{"compound": "Ti adsorbed on free-standing monolayer 1T-PtSe2", "method": "rev-vdW-DF2", "remark": "the same atoms are lower as another defect; not checked against measurements", "binding energy of the free neutral atom to the sheet (positive if bound) [eV]": 5.45}
{"compound": "isolated tungsten adatom on an unsupported 2H-WSe2 monolayer", "method": "HSE06", "remark": "the same atoms are lower as another defect; not checked against measurements", "binding energy of the free neutral atom to the sheet (positive if bound) [eV]": 1.12}
{"compound": "N interstitial within a freestanding 2H-WS2 monolayer", "method": "HSE06", "remark": "the same atoms are lower as another defect; not checked against measurements", "binding energy of the free neutral atom to the sheet (positive if bound) [eV]": 0.69}
{"compound": "isolated yttrium adatom on an unsupported 2H-MoS2 monolayer", "method": "HSE06", "remark": "the same atoms are lower as another defect; not checked against measurements", "binding energy of the free neutral atom to the sheet (positive if bound) [eV]": 2.04}
{"compound": "isolated phosphorus adatom on an unsupported 2H-MoTe2 monolayer", "method": "r²SCAN+rVV10", "remark": "not checked against measurements", "binding energy of the free neutral atom to the sheet (positive if bound) [eV]": 0.69}
{"compound": "isolated tin adatom on an unsupported 2H-MoSe2 monolayer", "method": "r²SCAN+rVV10", "remark": "not checked against measurements", "binding energy of the free neutral atom to the sheet (positive if bound) [eV]": 1.12}
{"compound": "K adsorbed on free-standing monolayer 1T-SnS2", "method": "r²SCAN+rVV10", "remark": "depends on the cell's size; not checked against measurements", "binding energy of the free neutral atom to the sheet (positive if bound) [eV]": 2.90}